GGA-PBEsol run on beta-carborundum, Gd_C, defect charge +3, Gd relaxes away from the ideal site (remark: from a small supercell, whose images affect the defect strongly) finished: on-site force constant of Gd (softest direction) = 7.6 eV/Å², on-site force constant of Gd (intermediate direction) = 18.9 eV/Å², on-site force constant of Gd (stiffest direction) = 30.0 eV/Å²